Simulation summary

According to ωB97X-D3(BJ), the transition structure for formation of RuHCl(CO)3 and BH2Cl via gas-phase ligand exchange of RuCl2(CO)3 with BH3 (singlet pathway, elementary step 2 of 2) has a B–Cl separation for the bond created by the reaction of 1.81 Å and a Mayer bond order of the new B–Cl bond made by the reaction of 0.99.

At the PBE0-D3(BJ) level, gaseous BCl3(NMe3) shows a distance from the central B to the ligand Cl atom of 1.836 Å, a distance from the central B to the ligand N atom of 1.648 Å, an intrinsic atomic orbital partial charge on the central boron of 0.12 e and a q(B) of the central atom from Bader analysis of 2.04 e.

At the ωB97X-D3(BJ) level, the reactant complex of the gas-phase ligand exchange ScCp2Cl + BH3 → ScHCp2 + BH2Cl (spin singlet) shows a B–Cl separation for the bond created by the reaction of 4.07 Å and a Mayer bond order of the new B–Cl bond made by the reaction of 0.00.

According to ωB97X-D3(BJ), the initial complex of Nb(CH3)3Cl2 with BH3 on the gas-phase ligand-exchange pathway to NbH(CH3)3Cl + BH2Cl (spin singlet) has a B–Cl separation for the bond created by the reaction of 3.53 Å and a Mayer bond order of the new B–Cl bond made by the reaction of 0.00.

At the ωB97X-D3(BJ) level, gaseous BCl(NEtMe) (name: chloro(ethylmethylamido)boron) shows a r(B-Cl) of 1.758 Å, a r(B-N) of 1.379 Å and an angle between the B–Cl and B–N bonds of 126 deg.

According to ωB97X-D3(BJ), gaseous BCl(NH3)⁻ (doublet, in loosely held pieces, anion of: amminechloroboron) (remark: the ion is at best metastable) has a r(B-Cl) of 4.217 Å and a r(B-N) of 1.596 Å.

At the ωB97X-D3(BJ) level, an intermediate of the gas-phase ligand exchange TiCpCl3 + BH3 → TiHCpCl2 + BH2Cl (singlet state, old and new bonds both present) shows a B–Cl separation for the bond created by the reaction of 1.91 Å and a Mayer bond order of the new B–Cl bond made by the reaction of 0.74.

At the ωB97X-D3(BJ) level, the transition structure for formation of MoH(O)Cl2 and BH2Cl via gas-phase ligand exchange of MoOCl3 with BH3 (doublet path, step 2 of 2) shows a B–Cl separation for the bond created by the reaction of 1.81 Å and a Mayer bond order of the new B–Cl bond made by the reaction of 1.11.